DFT results

Al substituting for Cd in CdZn5STe5 (P3m1) (1 in 4) was studied in DFT (r2SCAN) (remark: doubtful: the moment doesn't fit the electron count, so bands are partly filled on this k-mesh), where its net spin moment of the cell equals 0.556 μB and its largest spin moment on one atom equals 0.045 μB. Within DFT (r2SCAN), a neutral missing indium atom in rhombohedral Sc2InAl2N5 (No. 160) (40-atom supercell) (remark: doubtful: the moment doesn't fit the electron count, so bands are partly filled on this k-mesh) is found to have a net spin moment of the cell of 1.219 μB and a largest spin moment on one atom of 0.205 μB. Within DFT (r2SCAN), Bi substituting for Se (site 2 of 2) in Cd5S3Se2 (Cm) (16.7% Bi) (remark: doubtful) is found to have a net spin moment of the cell of 1 μB. A neutral missing gallium atom (site 1 of 2) in trigonal Sc3InGa2N6 (No. 156) (48-atom supercell) was studied in r2SCAN+rVV10 (remark: doubtful: the cell isn't fully relaxed), where its net spin moment of the cell equals 2.375 μB and its largest spin moment on one atom equals 0.468 μB. Silicon incorporated on the arsenic sublattice in orthorhombic SrAuAs (No. 63) (1 in every 8, with +3% equibiaxial strain parallel to (10-10) in the ordered crystal's frame) was studied in PBEsol+D3(BJ) (remark: doubtful), where its net spin moment of the cell equals 0.128 μB and its largest spin moment on one atom equals 0.018 μB. Within DFT (PBE), a neutral missing boron atom in calcite-type GaBO3 (No. 167) (40-atom supercell) is found to have a net spin moment of the cell of 3 μB and a largest spin moment on one atom of 0.744 μB. Within r2SCAN+D3(BJ), a neutral missing antimony atom (site 3 of 3) in monoclinic BiSb3SeTe5 (No. 8) (30-atom supercell) (remark: doubtful: the moment doesn't fit the electron count, so bands are partly filled on this k-mesh) is found to have a net spin moment of the cell of 0.778 μB and a largest spin moment on one atom of 0.082 μB. Vanadium incorporated on the chromium sublattice in a sheet of GeCrTe3 (1 out of 6) was studied in DFT (PBE), where its net spin moment of the cell equals 17 μB and its largest spin moment on one atom equals 2.857 μB.